{"compound": "elementary step SiCl2I2* → SiClI2* + Cl* at the Ni/Si-terminated (111) surface of NiSi", "method": "rev-vdW-DF2", "remark": "this method missed its lab check; a lower path, on which other bonds change too, may exist; only an estimate, as no saddle converged", "activation energy (Ea) relative to the adsorbed reactant state [eV]": 0.46, "transition-state energy referenced to the vapor-phase reactant [eV]": -0.22}
{"compound": "N(CH3)2 ligand loss, Al(N(CH3)2)Cl2* → AlCl2* + N(CH3)2*, on the Al/Co-terminated (110) face of CoAl", "method": "rev-vdW-DF2", "remark": "this method missed its lab check", "activation energy (Ea) relative to the adsorbed reactant state [eV]": 0.50, "transition-state energy referenced to the vapor-phase reactant [eV]": -1.82}
{"compound": "the reaction (Cp)* → cyclo[CCHCHCHCH]* + H* on Al-terminated Al3Ti(110)", "method": "r2SCAN+rVV10//rev-vdW-DF2", "remark": "the same calculation in rev-vdW-DF2 missed its lab check", "activation energy (Ea) relative to the adsorbed reactant state [eV]": 1.00}
{"compound": "reaction Mo(CH2CHCH2)Cp(CO)* → Mo(CH2CHCH2)(CO)* + (Cp)* on Mo(321)", "method": "RPBE//rev-vdW-DF2", "remark": "the saddle is mainly another motion than the bond's breaking", "activation energy (Ea) relative to the adsorbed reactant state [eV]": 0.16}
{"compound": "H atom transfer from adsorbed WO(OH) to the Si-terminated (112) surface of tetragonal WSi2, leaving WO2*", "method": "RPBE//rev-vdW-DF2", "activation energy (Ea) relative to the adsorbed reactant state [eV]": 0.92}
{"compound": "H atom transfer from adsorbed CH2C(CH)CH2 to the Si-terminated (112) surface of tetragonal MoSi2, leaving CH2C(C)CH2*", "method": "r2SCAN+rVV10//rev-vdW-DF2", "remark": "the same calculation in rev-vdW-DF2 missed its lab check", "activation energy (Ea) relative to the adsorbed reactant state [eV]": 1.37}
{"compound": "loss of iodine to the surface, cyclo[C(CH2CH3)(SiI)CHCHCHCH]* → cyclo[C(CH2CH3)(Si)CHCHCHCH]* + I*, on Ru/Si-terminated CsCl-type RuSi(110)", "method": "optB88-vdW//rev-vdW-DF2", "remark": "the same calculation in rev-vdW-DF2 missed its lab check; close to its periodic image, so may depend on the cell's size; DFT didn't follow the whole path", "activation energy (Ea) relative to the adsorbed reactant state [eV]": 0.26}
{"compound": "reaction SiN(CH3)2* → N(CH3)2* + Si* on Si-terminated C54-TiSi2(111)", "method": "optB88-vdW//rev-vdW-DF2", "remark": "the same calculation in rev-vdW-DF2 missed its lab check; the surface itself rearranges", "activation energy (Ea) relative to the adsorbed reactant state [eV]": 0.38}
{"compound": "elementary step CCHCCHC* + * → CHCCHC* + C* on Rh(111)", "method": "rev-vdW-DF2", "remark": "this method missed its lab check", "activation energy (Ea) relative to the adsorbed reactant state [eV]": 1.15}
{"compound": "reaction TiCp(NH)Cl3* → TiCpCl3* + NH* on N/Ti-terminated TiN(100)", "method": "rev-vdW-DF2", "remark": "this method missed its lab check", "activation energy (Ea) relative to the adsorbed reactant state [eV]": 2.33}
{"compound": "the reaction SiBr2* → SiBr* + Br* on Si-terminated TiSi(210) (axes b < c < a)", "method": "RPBE//rev-vdW-DF2", "activation energy (Ea) relative to the adsorbed reactant state [eV]": 0.15, "transition-state energy referenced to the vapor-phase reactant [eV]": -1.49}
{"compound": "decomposition of surface-bound CHCHCHCHCHO to surface-bound CHCHCHCCHO and hydrogen adatom on Ir(111)", "method": "rev-vdW-DF2", "remark": "this method missed its lab check", "activation energy (Ea) relative to the adsorbed reactant state [eV]": 0.53}
{"compound": "decomposition of surface-bound CH3C(O)NC to surface-bound CH2C(O)NC and hydrogen adatom on Ru(10-15)", "method": "rev-vdW-DF2", "remark": "this method missed its lab check", "activation energy (Ea) relative to the adsorbed reactant state [eV]": 0.44}
{"compound": "CHNH* → HCN* + H* on the Si-terminated NbSi2(10-12) surface", "method": "rev-vdW-DF2", "remark": "this method missed its lab check; the surface itself rearranges", "activation energy (Ea) relative to the adsorbed reactant state [eV]": 0.97}
{"compound": "the reaction Ta(NH2)I4* → Ta(NH)I4* + H* on N-terminated ε-TaN(10-11)", "method": "r2SCAN+rVV10//rev-vdW-DF2", "remark": "the same calculation in rev-vdW-DF2 missed its lab check; the barrier may be far too high, as the path may not begin at the reactant's lowest pose", "activation energy (Ea) relative to the adsorbed reactant state [eV]": 1.14}
{"compound": "SiHCl3* → SiHCl2* + Cl* on the Si-terminated TaSi2(10-12) surface", "method": "rev-vdW-DF2", "remark": "this method missed its lab check; a lower path, on which other bonds change too, may exist", "activation energy (Ea) relative to the adsorbed reactant state [eV]": 0.46, "transition-state energy referenced to the vapor-phase reactant [eV]": 0.06}